Calculated properties

Within PBEsol ΔSCF on r2SCAN+rVV10 geometries, a surface Ti atom (bonded to 5 O, and to F of the adsorbate; 0.7 Å below the adsorbate-free surface's top heavy atom; one of 2 alike) beside intact adsorbed SiF4 on bare TiO2 anatase (101) surface (surface concentration Γ = 0.86 nm⁻²) (remark: its lab check passed, but had no case like this; at best metastable, as a reacted form is lower; less sure for a transition metal in a compound) is found to have a core-level Ti 2p3/2 binding-energy shift (relative to the substrate's own line) of 0.04 eV.